Calculated properties

According to B2GP-PLYP-D3(BJ)//ωB97X-D3(BJ), gaseous PMe2(iPr) (name: isopropyldimethylphosphine) (remark: not checked against measurements) has an adiabatic ionization potential of 7.52 eV. According to ωB97M-V//ωB97X-D3(BJ), gaseous C4F5 (SMILES F[C]1C(F)=C(F)C1(F)F) (remark: not checked against measurements) has an adiabatic ionization potential of 8.00 eV. According to r2SCAN-D4//ωB97X-D3(BJ), gaseous FeCpMe(CO) (name: carbonyl(cyclopentadienyl)(methyl)iron) (remark: not checked against measurements; a ground state's spin is unsure) has an adiabatic ionization potential of 7.24 eV. At the B2GP-PLYP-D3(BJ)//ωB97X-D3(BJ) level, gaseous W(CO)2 (name: dicarbonyltungsten) (remark: not checked against measurements; a ground state's spin is unsure) shows an adiabatic ionization potential of 7.48 eV. At the ωB97M-V//ωB97X-D3(BJ) level, gaseous CF3C(OH)CHC(O)CH2 (remark: not checked against measurements) shows an IE_ad (rearranged cation structure) of 8.16 eV. At the ωB97M-V//ωB97X-D3(BJ) level, gaseous PCl(NEtMe) (name: chloro(ethylmethylamido)phosphorus) (remark: not checked against measurements) shows an adiabatic ionization potential of 6.46 eV. At the ωB97M-V//ωB97X-D3(BJ) level, gaseous Mo(EtCp)2H (name: bis(ethylcyclopentadienyl)hydridomolybdenum) (remark: not checked against measurements; a ground state's spin is unsure) shows an adiabatic ionization potential of 5.81 eV. According to B2GP-PLYP-D3(BJ)//ωB97X-D3(BJ), gaseous NbCl5(AsH3) (name: (arsine)pentachloroniobium) (remark: not checked against measurements; DFT may falsely share the charge between the ion's pieces) has an adiabatic ionization energy (cation is a weakly bound complex of fragments) of 9.24 eV. At the PBE0-D3(BJ)//ωB97X-D3(BJ) level, gaseous P(tBu)Cl2 (name: (tert-butyl)dichlorophosphine) (remark: not checked against measurements) shows an adiabatic ionization potential of 8.47 eV, an adiabatic electron affinity of 0.83 eV and an anion vertical detachment energy of 2.73 eV. At the r2SCAN-D4//ωB97X-D3(BJ) level, gaseous CF3CF2CH3 (name: 1,1,1,2,2-pentafluoropropane) shows an adiabatic ionization potential of 10.97 eV. At the ωB97M-V//ωB97X-D3(BJ) level, gaseous YMeCl (name: chloro(methyl)yttrium) (remark: not checked against measurements) shows an adiabatic ionization potential of 6.11 eV. At the PBE0-D3(BJ)//ωB97X-D3(BJ) level, gaseous GaH2(NHtBu) (name: (tert-butylamido)dihydridogallium) (remark: not checked against measurements) shows an adiabatic ionization potential of 7.97 eV. At the PBE0-D3(BJ)//ωB97X-D3(BJ) level, gaseous AlClI (name: chloroiodoaluminium) shows an adiabatic ionization potential of 7.57 eV. At the CCSD(T)//ωB97X-D3(BJ) level, gaseous CFCl3 (name: trichlorofluoromethane) (remark: not checked against measurements) shows an adiabatic ionization energy (cation is a weakly bound complex of fragments) of 11.21 eV, an AEA (highly stretched anion) of 0.80 eV and a negative-ion vertical detachment energy (ion considerably stretched) of 2.75 eV. At the r2SCAN-D4//ωB97X-D3(BJ) level, gaseous NiOF (name: fluorooxonickel) (remark: not checked against measurements; the double hybrid and the other functionals disagree; a ground state's spin is unsure) shows an adiabatic ionization potential of 11.61 eV. According to ωB97M-V//ωB97X-D3(BJ), gaseous SiHSiH (remark: not checked against measurements) has an adiabatic ionization potential of 8.03 eV. At the PBE0-D3(BJ)//ωB97X-D3(BJ) level, gaseous GaI (name: gallium monoiodide) (remark: not checked against measurements; the ion may have a lower form) shows an adiabatic ionization potential of 9.03 eV. At the CCSD(T)//ωB97X-D3(BJ) level, gaseous W(NH2)3 (name: triamidotungsten) (remark: not checked against measurements; a ground state's spin is unsure) shows an adiabatic ionization potential of 6.28 eV. At the B2GP-PLYP-D3(BJ)//ωB97X-D3(BJ) level, gaseous LaF3 (name: lanthanum trifluoride) (remark: this method's mean absolute error is over its lab check's limit) shows an adiabatic ionization potential of 11.86 eV. According to B2GP-PLYP-D3(BJ)//ωB97X-D3(BJ), gaseous CHClBrI (name: bromochloroiodomethane) (remark: not checked against measurements) has an IE_ad (rearranged cation structure) of 9.50 eV, a vertical electron affinity EA_v of 0.29 eV, an EA_ad (anion is a loosely bound fragment complex) of 1.46 eV and a VDE (fragmented anion, loosely held together) of 3.36 eV. According to r2SCAN-D4//ωB97X-D3(BJ), gaseous 1-C4H8 (name: 1-butene) has an adiabatic ionization potential of 9.13 eV. At the PBE0-D3(BJ)//ωB97X-D3(BJ) level, gaseous AsHEt (name: ethylhydridoarsenic) shows an adiabatic ionization potential of 7.89 eV. According to ωB97M-V//ωB97X-D3(BJ), gaseous ZrCl(OEt) (name: chloro(ethoxo)zirconium) (remark: not checked against measurements; a ground state's spin is unsure) has an adiabatic ionization potential of 6.32 eV, a vertical electron affinity EA_v of 0.95 eV and an adiabatic electron affinity of 1.12 eV. According to r2SCAN-D4//ωB97X-D3(BJ), gaseous AlH2(nPr) (name: dihydrido(propyl)aluminium) has an adiabatic ionization potential of 8.47 eV. According to ωB97M-V//ωB97X-D3(BJ), gaseous SnCl3(PH3) (name: trichloro(phosphine)tin) (remark: not checked against measurements) has an adiabatic ionization potential of 6.93 eV. At the ωB97M-V//ωB97X-D3(BJ) level, gaseous ZrCl3Br (name: bromotrichlorozirconium) (remark: not checked against measurements) shows an adiabatic ionization potential of 10.77 eV, a vertical electron affinity EA_v of 1.21 eV, an adiabatic electron affinity of 1.76 eV and an anion vertical detachment energy of 2.32 eV. According to B2GP-PLYP-D3(BJ)//ωB97X-D3(BJ), gaseous GaMe2(NEt2) (name: (diethylamido)dimethylgallium) (remark: not checked against measurements) has an adiabatic ionization potential of 7.28 eV. At the r2SCAN-D4//ωB97X-D3(BJ) level, gaseous GaH2(NEt2) (name: (diethylamido)dihydridogallium) (remark: not checked against measurements) shows an adiabatic ionization potential of 7.53 eV. According to PBE0-D3(BJ)//ωB97X-D3(BJ), gaseous OsCp2 (name: bis(cyclopentadienyl)osmium) (remark: not checked against measurements) has an adiabatic ionization potential of 6.92 eV. At the B2GP-PLYP-D3(BJ)//ωB97X-D3(BJ) level, gaseous VO(OMe)3 (name: trimethoxooxovanadium) (remark: not checked against measurements) shows an adiabatic ionization potential of 9.43 eV, a vertical electron affinity EA_v of -0.43 eV, an adiabatic electron affinity of 0.81 eV and an anion vertical detachment energy of 1.65 eV. At the ωB97M-V//ωB97X-D3(BJ) level, gaseous Ta(CH2Ph)Cl3 (name: (benzyl)trichlorotantalum) (remark: not checked against measurements) shows an adiabatic ionization potential of 6.40 eV. At the B2GP-PLYP-D3(BJ)//ωB97X-D3(BJ) level, gaseous MnOBr2 (name: dibromooxomanganese) (remark: not checked against measurements; spin-contaminated) shows an IE_ad (rearranged cation structure) of 9.37 eV, a vertical electron affinity EA_v of 3.35 eV and an adiabatic electron affinity of 3.93 eV.